Calculated properties

Ni(NH$_2$OH)$_2$(H$_2$O)$_4$²⁺ (aq), octahedral, triplet, ligand bound by 2 amine N, protonated at O on N ×2; ligand, in any protonation state: hydroxylamine
functional: ωB97M-V/SMD//B3LYP-D4 with no outer waters
Wiberg bond order of the Ni–N(amine) bond: 0.22
minimum Ni–water Wiberg bond order: 0.15
largest Ni–O(water) Wiberg bond index: 0.16